Computed values

We ran PBE on MnC2O5 (Fdd2) and found that its theoretical band gap is 2.8 eV.
When Tl4BaTe3 (R-3m) is calculated with HSE06, the theoretical band gap is 1.0 eV.
When La6Pd7Bi6 (Cm) is calculated with r2SCAN, the theoretical band gap is 0.0 eV.
When Cs2RbAg3Sb2 (R-3m) is calculated with HSE06 with spin-orbit coupling, the theoretical band gap is 1.8 eV.
When Zr3AlN (Cmcm) is calculated with HSE06, the theoretical band gap is 0.0 eV.
We ran DD-RSH-CAM with spin-orbit coupling on calcite-type gallium borate (R-3c) and found that its theoretical band gap is 8.0 eV.
When LuVB4 (Cmmm) is calculated with r2SCAN, the theoretical band gap is 0.0 eV.
When K4HgP2 (R-3m) is calculated with HSE06, the theoretical band gap is 1.7 eV.
We ran HSE06 on CsI4 (I4/mmm) and found that its theoretical band gap is 1.3 eV.
We ran HSE06 on Sr2RhH5 (I4mm) and found that its theoretical band gap is 1.1 eV.
When KAg3S2 (P-3m1) is calculated with HSE06, the theoretical band gap is 2.6 eV.
When Fe8Rh11 (I4/mmm) is calculated with r2SCAN, the theoretical band gap is 0.0 eV.
When double perovskite Ba2CdWO6 (Fm-3m) is calculated with HSE06, the theoretical band gap is 4.6 eV.
When BaBe2P2 (Pnma) is calculated with PBE, the theoretical band gap is 0.2 eV.
We ran r2SCAN on HfPdP (Pnma) and found that its theoretical band gap is 0.0 eV.
When Th3P4-type Th3Sb4 is calculated with HSE06, the theoretical band gap is 0.3 eV.
We ran HSE06 on BaCaI3 (Cmc21) and found that its theoretical band gap is 1.1 eV.
When NaNiIO6 (P312) is calculated with HSE06, the theoretical band gap is 3.2 eV.
We ran r²SCAN+rVV10 on W2Se7 (P3m1) and found that its theoretical band gap is 1.0 eV.
We ran HSE06 on CsTlIn2Te4 (I422) and found that its theoretical band gap is 2.1 eV.
We ran r²SCAN+U on Tl3Mn2As2F13 (C2/m) and found that its theoretical band gap is 3.5 eV.
We ran r²SCAN+rVV10 on spinel CuCr2Te4 and found that its theoretical band gap is 0.0 eV.
When AuIrF8 (P-421m) is calculated with PBE, the theoretical band gap is 0.0 eV.
We ran r²SCAN+U on Sr4Mn3SnO12 (Im-3m) and found that its theoretical band gap is 0.8 eV.
When RbKNb2O6 (Cm) is calculated with r²SCANh, the theoretical band gap is 3.7 eV.
When K2Zn2Te3 (Amm2) is calculated with HSE06, the theoretical band gap is 2.5 eV.
We ran r2SCAN on CdPd2F6 (I41/amd) and found that its theoretical band gap is 1.8 eV.
When Cs2As3 (R-3c) is calculated with r²SCAN+rVV10, the theoretical band gap is 0.9 eV.
We ran HSE06 on Na4P2S7 (C2) and found that its theoretical band gap is 3.8 eV.
We ran HSEsol on RbLuHfO4 (P21/c) and found that its theoretical band gap is 5.9 eV.
We ran r2SCAN on PtSc2TcO6 (Cmmm) and found that its theoretical band gap is 0.4 eV.
We ran PBE on AuInBr4 (C2/c) and found that its theoretical band gap is 1.7 eV.